compound	symmetry	case	method	remark	result
SiH2Cl2 on an initially clean (100) surface of Si0.5Ge0.5 with tilted (buckled) dimers in a p(2×2) arrangement	-	coverage 0.82 per nm², reacted: split into SiH2Cl (on Ge) and Cl (on Si), 1 Si-Cl bond opened	ωB97M-V//r2SCAN+rVV10	the same calculation in r2SCAN+rVV10 missed its lab check; one random arrangement of the alloy; other products may be lower	adsorption energy with surface reaction, referenced to the gas-phase molecule (exothermic negative) -2.20 eV
Pca2_1 Hf0.5Zr0.5O2:Si with 6.25% Si on the cation sublattice and 3.12% uncompensated O vacancies on the O sublattice	-	stress-free, one quasi-random Hf15Zr15Si2O62 cell, uniform polarization reversal with oxygen crossing the cation planes, through Pbcm	r2SCAN+rVV10	the polar phase is strongly distorted	cell volume per cation at the saddle point 32.69 Å³; calculated energy band gap (at the transition state) 1.22 eV
monoclinic hafnium zirconate (HfZrO4)	Pc, No. 7	nearest-neighbor V_O–Y_Zr pair, polar orthorhombic phase, Hf and Zr in alternate (001) planes, charge +1, on the O site with 2 Zr at 2.04 to 2.16 Å and 1 Hf at 2.13 Å	r²SCAN	such values missed their lab check, which had only other elements	initial-state Zr 3d core-level shift ΔEB with respect to the perfect crystal for the atom at 3.1 Å from the defect centre 0.08 eV
ZrO2 (polar orthorhombic, No. 29) doped with Lu and Ta on 3.12% and 3.12% of the cation sites respectively	-	stress-free, one quasi-random Zr30LuTaO64 cell, uniform polarization reversal with oxygen crossing the cation planes, through Pbcm	DFT-LDA	the same calculation in r2SCAN+rVV10 missed its lab check; real films switch at far lower fields	ideal coercive field from the steepest point of the switching energy profile, forward 14.6 MV/cm; backward intrinsic coercive field (maximum-slope estimate from the switching path) 14.8 MV/cm
clean m-ZrO2(-111)	-	C atom (in C2H6N; bonded to 3 H and N; C-N 1.43 Å) of reacted Zr(NMe2)4 (split into C6H18N3Zr (on O and Zr) and C2H6N (on Zr)), coverage 0.75 per nm²	PBEsol ΔSCF on r2SCAN+rVV10 geometries	not checked against measurements; other products may be lower	C 1s CLS (reference: C coordinated to 3 H and 1 N in a free Zr(NMe2)4 molecule) -0.61 eV
reaction HfCl(NH2)3(g) + e⁻ → HfCl(NH2)2⁺(g) + NH2(g) + 2e⁻	-	-	CCSD(T)//ωB97X-D3(BJ)	not checked against measurements	thermodynamic threshold energy at 0 K 11.07 eV
amorphous In-Ga-Zn oxide (In:Ga:Zn = 4:1:1)	-	O atom (bonded to 3 In and 1 Zn; 3.20 Å from the defect) at interstitial H (charge -1; as a hydroxyl; nearest metals In at 2.4 Å, In at 2.4 Å, In at 2.5 Å, In at 2.9 Å and Ga at 3.0 Å)	HSE06 on r2SCAN geometries	such values missed their lab check; a learned potential made the glass; metals trap two of the electrons, and in HSE06 such forms are almost never as stable as charge +1; includes a lasting rearrangement of the glass	C_Q(¹⁷O) 2.26 MHz
amorphous ternary oxide containing indium and gallium in a mole ratio of 3 to 1	-	O atom (bonded to 3 In; 3.82 Å from the defect) at interstitial H (charge -1; as a hydroxyl; nearest metals In at 2.6 Å, Ga at 2.6 Å, In at 2.8 Å, In at 2.8 Å and In at 3.1 Å)	r²SCAN	such values missed their lab check; a learned potential made the glass; it may ionize in a larger cell; metals trap two of the electrons, and in HSE06 such forms are almost never as stable as charge +1; includes a lasting rearrangement of the glass	C_Q(¹⁷O) 2.59 MHz; η (EFG) 0.23
interstitial F at the Σ5 (310)[001] symmetric tilt grain boundary in θ-CuAl2	-	one solute atom per 0.91 nm²	GGA-PBEsol	not checked against measurements	change in Griffith work of interfacial separation per solute atom (Rice-Wang, negative if embrittling), solute at the energetically preferred site on either fracture surface -1.57 eV
hafnon (hafnium orthosilicate)	-	nearest-neighbor H_i–V_Hf pair, charge -3, atom: Si with 4 O at 1.58 to 1.66 Å, 2.8 Å from the defect	PBEsol ΔSCF on r2SCAN geometries	such values missed their lab check; the frozen core may make Si's shifts 10 to 20% too large	change in silicon 2p binding energy from its perfect-crystal value -1.32 eV
amorphous In-Ga-Zn oxide (In:Ga:Zn = 2:1:2)	-	O atom (bonded to 1 In, 1 Ga and 1 Zn; 3.11 Å from the defect) at an O vacancy holding two H (charge 0; as two H on metals; the missing O was bonded to 2 In, 1 Ga and 1 Zn; nearest metals Zn at 1.9 Å, In at 2.2 Å, Ga at 2.3 Å, In at 2.6 Å and Zn at 3.1 Å)	r²SCAN	such values missed their lab check; a learned potential made the glass; includes a lasting rearrangement of the glass	C_Q(¹⁷O) 4.47 MHz; η (EFG) 0.79
amorphous Hf2Si2O5N2	-	reaction Hf-N + HF → Hf-F + H-N of one molecule with one Hf-N bond, at one 2.33 Å bond picked for a low transition state, with the attacked Hf bonded to 3 N and 2 O, and the leaving N to 2 Si and 2 Hf at angles of 85°, 87° and 141° to the bond	PBE0-D3(BJ) on r2SCAN+rVV10 geometries	a learned potential made the glass; the molecule falls apart with no barrier; the attacked bond doesn't fully break	calculated cell bandgap at the Γ point after the reaction 4.78 eV
wurtzite-type ZnO with magnesium substituted on 50% of the cation sites	-	(0001) film at +1% biaxial strain, one quasi-random Zn24Mg24O48 cell, uniform polarization reversal through the layered hexagonal structure	r2SCAN+rVV10	not checked against measurements	switching barrier Eb 115.0 meV per formula unit; ΔE(reversed − initial), same dopant site occupancy 0.0 meV per formula unit
Hf0.5Zr0.5O2 (polar orthorhombic, No. 29) doped with La and Ta on 6.25% and 6.25% of the cation sites respectively	-	stress-free, one quasi-random Hf14Zr14La2Ta2O64 cell, single domain, axis 1 the long one and 3 along the polarization as counted from fluorite	r²SCAN	not checked against measurements	piezoelectric constant e33 -1.57 C m⁻²; piezoelectric constant e31 -2.26 C m⁻²; piezoelectric constant e32 -1.68 C m⁻²; piezoelectric constant e15 -0.35 C m⁻²; piezoelectric constant e24 0.69 C m⁻²
single Pt atom on freestanding pristine monolayer 1T-HfSe2	-	at the transition state for passing through	r2SCAN+rVV10	-	sheet distortion energy (E_dist) 2.74 eV
the gas-phase reaction BH2(nPr) → BH3 + propene	-	-	r2SCAN-D4//PBE0-D3(BJ)	not checked against measurements	ΔrH(298 K) 136.0 kJ/mol